Computed values

rutile-type MgF₂, ε_[110] = -0.8%, uniaxial / PBE / me* 0.53 m_0
lead bismuth selenide PbBi₂Se₄, two-dimensional (2D) nanosheet, uniaxial strain of +3% in the sheet plane, transverse to the shortest primitive vector, no Poisson relaxation / WC / me* 0.11 m_0
Sn2ZrTiO6 [Pmm2] / LDA (remark: doubtful) / me* 1.03 m_0
KSrCO₃F [P6̄m2, #187], ε = +4.5% along [0001], all other strain components zero / r²SCAN / me* 0.62 m_0
ordered Ge₀.₂₅Si₀.₇₅ [P3m1, #156], pressurized to 1 GPa / GFN1-xTB (tight binding) / me* 0.30 m_0
ordered In₀.₅Ga₀.₅N [P3m1, #156] / PBEsol / me* 0.05 m_0
In4Ga3P7 [R3m] / PBE+D3 / me* 0.07 m_0
cubic Sr₂NiWO₆ [Fm3̄m, #225], -2.4% equibiaxial strain in (111), other strain components zero / PBEsol (remark: doubtful) / me* 0.63 m_0
ordered Hf₀.₄Zr₀.₆O₂ [C2/m, #12], +1.5% [001]/[010] shear strain / r²SCAN / me* 0.94 m_0
ordered Mg₀.₅Zn₀.₅Al₂S₄ [F4̄3m, #216] / PBEsol / me* 0.40 m_0
ordered Zn₃Ga₀.₅Al₁.₅O₆ [Cm, #8], ε_[001] = +2%, uniaxial / PBE / me* 0.24 m_0
HfSnO4 [Pmn21], at 20 GPa / r²SCAN / me* 0.45 m_0
W2TeO9 [Cmmm] / PBE (remark: doubtful) / me* 0.27 m_0
HfSnGe₂O₈ [Cmm2, #35], biaxial ε∥ = +1.2%, (010) plane / PBEsol / me* 0.26 m_0
CSiO₄ [P6̄m2, #187] / PBEsol / me* 0.67 m_0
scandium zinc aluminum oxide ScZnAlO₄ [R3m, #160], biaxial ε∥ = +0.75%, (0001) plane / LDA / me* 0.42 m_0
ordered PbS₀.₂Te₀.₈ [I4/mmm, #139], +2.25% [001]/[100] shear strain / PBE (remark: doubtful) / me* 0.17 m_0
ordered WS₀.₇₅SeTe₀.₂₅ [Cm, #8], ε_[010] = +1.6%, uniaxial / rev-vdW-DF2 (remark: doubtful) / me* 0.57 m_0
SnGeO4 [I-4] / r²SCAN / me* 0.49 m_0
K6SbPTe8 [Amm2] / PBE / me* 0.55 m_0
TiSi₂O₆ [C2, #5], ε_[010] = +1%, uniaxial / LAK (remark: doubtful) / me* 7.11 m_0
Suzuki phase Li₆MgF₈, biaxial ε∥ = +1%, (110) plane / PBEsol / me* 0.74 m_0
GaAl4P5 [Cm], -2% biaxial strain in the (001) plane / PBEsol / me* 0.33 m_0
SrTiO3 [P4mm], -0.8% biaxial strain in the (001) plane / PBE / me* 0.57 m_0 [observed: SrTiO3 (phase not stated): electron mass = 4.9 m_e (5.3e+20 carriers per cm³, 4.2 K, density-of-states, all ellipsoids, n-type hydrogen-reduced, magnetic susceptibility)]
ordered MoS₀.₂₅Se₁.₂₅Te₀.₅ [Pm, #6], ε_[010] = -2.25%, uniaxial / PBE+D3(BJ) / me* 0.54 m_0
Ga₆TeSe₂S₃, two-dimensional (2D) nanosheet, uniaxial strain of +1.6% parallel to the shortest primitive vector, no Poisson relaxation / PBEsol / me* 0.18 m_0
lutetium gallium oxide LuGaO₃ [P6₃/mmc, #194], +2.25% [0001]/[112̄0] shear strain / PBE / me* 0.31 m_0
ordered In₁.₅Ga₀.₅O₃ [R3, #146], biaxial ε∥ = +1.5%, (0001) plane / RPBE / me* 0.16 m_0
SrCaTi2O6 [Cmcm], +2% biaxial strain in the (001) plane / PBE (remark: doubtful) / me* 0.74 m_0
B2NP [P3m1] / r²SCAN / me* 0.41 m_0
tantalum oxide Ta₂O₅ [Pmmn, #59], ε_[001] = +1.5%, uniaxial / PBE / me* 0.47 m_0
SrGeMoO6 [P312], -0.75% biaxial strain in the (11-20) plane / PBE / me* 0.81 m_0